## A-lanthanum oxide, Ru_La center
r2SCAN with HSE06 band edges results
remark: a further charge may be stable; the carriers may be the host's own; a charge may not be stable
highest stable charge: 5 e

## gaseous Cr(CO)3
ωB97M-V//PBE0-D3(BJ) results
remark: a ground state's spin is unsure
ground-state spin multiplicity: 5

## reaction W((CH3)3CN)2(N(CH3)2)2* + H* → W((CH3)3CN)2(N(CH3)2)* + HN(CH3)2* on Si-terminated tetragonal WSi2(112)
r2SCAN+rVV10//rev-vdW-DF2 results
remark: this method puts whole depositions too far uphill
reaction energy (each species adsorbed separately): -1.11 eV

## fourth transition state in the aqueous cleavage of the Si-O bond of SiF3-OSiH3 (a cluster model of SiO2) by H3PO4, 3 further explicit waters, etchant at 1 mol/L, associative path; at this point: Si-O breaks and H transfer
B3LYP-D4/C-PCM results
Si-O distance (bond to the leaving group): 2.944 Å
magnitude of the imaginary frequency: 65 cm-1

## aqueous species Co(H3SiO4)(H2O)5²⁺, octahedral, singlet, ligand bound by 1 O, protonated at O ×3; ligand, in any protonation state: silicate
B3LYP-D4/C-PCM with no outer waters results
highest harmonic wavenumber: 3802 cm-1

## S in place of one Ta atom 2.2 Å below the Ta(110) surface
rev-vdW-DF2 results
height of S above the clean surface's top atoms: -2.98 Å
displacement of S from the lattice site: 0.73 Å
distance from S to the nearest Ta: 2.39 Å
Bader charge of S: -1.26 e
largest displacement of a host atom: 1.09 Å

## the reaction Ru(dmbd)(CO)3(g) + 3 CH3OH(g) → Ru(s) + dmbd(g) + 3/2 CO2(g) + 3 HCHO(g) + 3/2 CH4(g), dmbd: 2,3-dimethylbutadiene
rev-vdW-DF2 results
remark: this method missed its lab check, putting depositions too far uphill
electronic reaction energy: 1.07 eV
reaction free energy with each gas at 1 bar (200 °C): -1.11 eV
reaction free energy with each gas at 1 bar (300 °C): -1.49 eV
reaction free energy with each gas at 1 bar (400 °C): -1.87 eV

## amorphous InGaZnO_x (In/Ga/Zn molar ratio 4/2/3), O atom (bonded to 2 In and 1 Ga; 2.91 Å from the defect) at an O vacancy holding two H (charge +2; as one H on metal and a hydroxyl; the missing O was bonded to 3 In; nearest metals In at 2.0 Å, In at 2.2 Å, In at 2.2 Å, Ga at 3.0 Å and Zn at 3.1 Å)
HSE06 on r2SCAN geometries results
remark: such values missed their lab check; a learned potential made the glass
quadrupole coupling C_Q of ¹⁷O: 4.75 MHz

## non-crystalline InGaZnO4, Zn atom (bonded to 5 O at 1.98 to 2.27 Å), quenched, defect-free, sample ID 3
LAK on r2SCAN geometries results
remark: such values missed their lab check; a learned potential made the glass
quadrupole coupling C_Q of ⁶⁷Zn: 26.5 MHz

## gallium nitride (GaN), As_N center, q = +1, S = 1/2, n_def = 1 × 10²⁰ cm⁻³, T = 300 K, RTA solution, no scattering by free electrons or holes
r2SCAN + T-matrix and Boltzmann transport results
remark: this method missed its lab check on dopants that give free carriers; the defect's scattering is probably a little low; leaves out scattering by the defect's spin or reorientation; rough, as its electronic state depends on the k-points; sensitive to a small gap between the defect's levels
phonon frequency (below which 50% of the heat is carried): 2.0 THz
phonon mean free path (below which 50% of the heat is carried): 630 nm

## gas-phase ion-pair formation e⁻ + HfMe(NMe2) → Hf(NMe2)⁺ + CH3⁻ + e⁻
r2SCAN-D4//ωB97X-D3(BJ) results
remark: not checked against measurements; the spin-orbit correction may lower a closed shell slightly too much
thermochemical threshold energy at 0 K: 8.96 eV

## gaseous Fe(CO)4(NH3), name: amminetetracarbonyliron
PBE0-D3(BJ)//ωB97X-D3(BJ) results
remark: not checked against measurements; the double hybrid and the other functionals disagree
vertical ionization energy: 7.49 eV
adiabatic ionization energy: 6.70 eV
adiabatic electron affinity (the anion is in loosely held pieces): 1.48 eV

## wurtzite Ga0.75Sc0.25N with B on 4.17% of the cation sites, stress-free, one quasi-random Ga34Sc12B2N48 cell, uniform polarization reversal through the layered hexagonal structure
DFT-PBEsol results
remark: the same calculation in r2SCAN+rVV10 missed its lab check; real films switch at far lower fields
intrinsic coercive field from the path's steepest slope (forward): 21.7 MV/cm
intrinsic coercive field from the path's steepest slope (backward): 21.8 MV/cm

## the gas-phase reaction [Cu(OEt)]2 → 2 Cu(OEt)
ωB97M-V//PBE0-D3(BJ) results
remark: not checked against measurements; unsure, as CCSD(T) disagrees
dissociation enthalpy at 298 K: 216.7 kJ/mol
Gibbs energy of reaction at 298 K and 1 bar: 160 kJ/mol
Gibbs energy of reaction at 500 K and 1 bar: 119 kJ/mol
Gibbs energy of reaction at 700 K and 1 bar: 80 kJ/mol

## hafnium oxide (HfO2) [Pca21, no. 29], interstitial K (K_i) diffusion, path: the lowest for long-range travel along one line, charge +1
DFT-r2SCAN results
remark: a rival form or path lies close; not checked against measurements
lowest principal value of the saddle's elastic dipole less the ground state's orientation average (positive if it expands the crystal): -14.2 eV
middle principal value of the saddle's elastic dipole less the ground state's orientation average (positive if it expands the crystal): 4.4 eV
highest principal value of the saddle's elastic dipole less the ground state's orientation average (positive if it expands the crystal): 19.1 eV

## HNEtMe adsorbed on bare NiSi(010), in the setting Pnma, whose b is the shortest axis, undissociated, 0.89 molecules/nm²
r2SCAN+rVV10 results
remark: the thin slab distorts; the surface is metastable, as it has a lower form
deformation energy of the surface: 0.04 eV
deformation energy of the adsorbate: 0.13 eV
interaction energy of the deformed adsorbate and surface: -1.97 eV
nonlocal dispersion term of the adsorption energy: -0.39 eV

## OH-terminated α-cristobalite SiO2(101) with 4.9 single Si-OH groups per nm², band of the twist of SiH2 bonded to I and O (mixed with the rock of SiH2 bonded to I and O; one mode per cell) at the reacting site after the step O-H* + SiH2I2 → O-SiH2I* + HI, simulation cell of 1.6 nm²
r2SCAN+rVV10 results
remark: not checked against measurements; the product may have lower forms
infrared intensity (per cell, field normal to the surface): 9.2 km/mol

## Ru(acac)(CO)2 adsorbed on Ru/Si-terminated CsCl-type RuSi(110), acac: acetylacetonate
r2SCAN+rVV10//rev-vdW-DF2 results
remark: the same calculation in rev-vdW-DF2 missed its lab check
formation energy (against Ru(s), CH4(g), H2O(g) and H2(g)): 8.15 eV

## (001)-cut slab of θ-Al2O3 (C2/m) with 6 cationic layers and vacuum on both sides, indexed to lattice parameters 11.8, 2.9 and 5.6 Å, clean slab with relaxed in-plane lattice vectors, areas of the bulk-truncated slab
r2SCAN+rVV10 results
remark: not checked against measurements; the film left that phase as it relaxed, and what it became depends on the search; the k-mesh can miss a band edge
ionisation energy (mean of both faces): 7.28 eV
electron affinity (mean of both faces): 3.25 eV
calculated band gap (counting any surface states): 4.03 eV

## aqueous cleavage of the Si-O bond of Si(OSi(OH)3)(OH)2-OSi(OH)3 (a cluster model of SiO2) by H3PO4, extra explicit waters: 3, etchant: 1 M, mechanism: associative
LC-ωPBE-D3(BJ)/SMD//B3LYP-D4 results
remark: this method missed its lab check
Gibbs energy of the reactant complex relative to the separated reactants (25 °C): 10.7 kJ/mol
Gibbs energy of the first transition state relative to the separated reactants (Si-O forms, 25 °C): 60.5 kJ/mol
Gibbs energy of the intermediate relative to the separated reactants (adduct, 25 °C): 51.1 kJ/mol
Gibbs energy of the second transition state relative to the separated reactants (Si-O breaks and H transfer, 25 °C): 60.4 kJ/mol
Gibbs energy of the product complex relative to the separated reactants (25 °C): 20.9 kJ/mol

## aqueous cleavage of the Si-H bond of Si(NH2)3-H (a cluster model of hydrogen-rich nitride or polysilazane) by OH⁻, extra explicit waters: 3, etchant: 1 M, mechanism: associative
r2SCAN-D4/SMD//B3LYP-D4 results
remark: this method missed its lab check
Gibbs energy of the product complex relative to the separated reactants (25 °C): -82.1 kJ/mol

## reaction Rh(cod)(Cp)* → Rh(cyclo[CH2CH2CHCHCH2CHCHCH])(Cp)* + H* on Rh(111) precovered with 5.7 NH per nm², 1.57 nm² cell, cod: 1,5-cyclooctadiene
harmonic transition-state theory on rev-vdW-DF2 results
remark: this method missed its lab check on clean surfaces' barriers; may be too fast, as any rise to the separated fragments isn't counted
log10 of the forward rate constant in s⁻¹ (200 °C): 0.5
log10 of the forward rate constant in s⁻¹ (300 °C): 2.7
log10 of the forward rate constant in s⁻¹ (400 °C): 4.3
log10 of the reaction probability per collision from the gas (300 °C, if the layer doesn't block it): -6.5

## gas-phase reaction Li(OEt) → Li(OH) + C2H4
ωB97M-V//PBE0-D3(BJ) results
remark: not checked against measurements
reaction enthalpy at 298 K: 57.5 kJ/mol
Gibbs energy of reaction at 298 K and 1 bar: 17 kJ/mol
Gibbs energy of reaction at 500 K and 1 bar: -12 kJ/mol
Gibbs energy of reaction at 700 K and 1 bar: -41 kJ/mol

## atomistic model 2 of SiO2 on the (001) surface of silicon, Si atom (bonded to 1 O at 1.68 Å and 3 Si at 2.36 to 2.39 Å; 1.7 Å from the defect's centre; 2.5 Å into the Si from the interface) at a regular Si-Si bond with added 2 H (charge 0; 1.3 Å into the Si from the interface) in a stack
r2SCAN ΔSCF on HSE06 geometries results
remark: atoms' shifts narrowly missed their lab check; one small model of the interface; atoms move off their sites; the named bond stays whole, and another breaks; the frozen core made Si's shifts 12% too large in test molecules
core-level Si 2p binding-energy shift (relative to the same atom without the defect): -0.03 eV

## reactant-side complex (gas-phase ligand exchange, SiH3N(CH3)2 + BH3 → SiH4 + BH2N(CH3)2), multiplicity = 1
ωB97X-D3(BJ) results
B-N distance (bond that the reaction forms): 1.65 Å
B-N Mayer bond order (bond that the reaction forms): 0.70

## aqueous [Cd(OH)(H2O)5]⁺, octahedral, singlet
B3LYP-D4/C-PCM with no outer waters results
bond length from Cd to hydroxide: 2.146 Å
shortest bond length from Cd to water: 2.364 Å
longest bond length from Cd to water: 2.416 Å

## reaction Mo(N(CH3)2)(NH3)* → Mo(N(CH3)2)* + NH3* on Mo/N-terminated β-Mo2N(001)
harmonic transition-state theory on RPBE//rev-vdW-DF2 results
remark: the program warned about an electronic state
log10 of the backward rate constant in s⁻¹ (300 °C, per site at unit coverages): 6.5

## non-crystalline Ga2O3, Ga atom (bonded to 5 O; 2.49 Å from the defect) at interstitial H (charge -1; as H on metal; nearest metals Ga at 1.6 Å, Ga at 1.7 Å, Ga at 2.5 Å, Ga at 2.6 Å and Ga at 3.2 Å)
LAK on r2SCAN geometries results
remark: such values missed their lab check; a learned potential made the glass; usually not the lowest form at this charge
quadrupole coupling C_Q of ⁷¹Ga: -11.2 MHz

## O vacancy near the interface of the (001) face of monoclinic HfO2 on amorphous SiO2, 0.8 Å into monoclinic HfO2 from interface 2, site bonded to 2 Hf
DFT-HSE06 results
remark: one site in one model
net spin moment (charge state +1): 1 μB
shortest distance across the vacancy, Hf-Hf (charge state +1): 3.77 Å
largest Hirshfeld spin of one atom, on Hf (charge state +1): 0.42 μB

## SiCl3F on the Mo/Si-terminated (110) surface of tetragonal MoSi2
detailed balance with unit sticking on RPBE//rev-vdW-DF2 results
remark: the same calculation in rev-vdW-DF2 missed its lab check on binding energies
log10 of the desorption rate constant in s⁻¹ (200 °C): 13.0
log10 of the desorption rate constant in s⁻¹ (300 °C): 13.5
log10 of the desorption rate constant in s⁻¹ (400 °C): 13.9

## the gas-phase dissociative electron attachment e⁻ + InH(OtBu) → InH⁻ + OtBu
r2SCAN-D4//ωB97X-D3(BJ) results
remark: not checked against measurements
thermochemical threshold energy at 0 K: 1.55 eV

## perovskite CaTiO3 with 1 La for Ca and 1 Al for Ti in 8 formula units, one quasi-random cell, stress-free, space group P1, pseudocubic axes a ≤ b ≤ c, single domain at 0 K and fixed strain
r2SCAN+rVV10 with PBEsol's Born charges and ε∞ results
remark: this method missed its lab check; a very soft mode makes the permittivity uncertain along one axis; functionals disagree over twofold along one direction; the cell is polar, so this may be a frozen ferroelectric's response; r2SCAN+rVV10 overestimates undoped CaTiO3's permittivity
mean static permittivity: 249
static permittivity along a: 204
static permittivity along b: 331
static permittivity along c: 213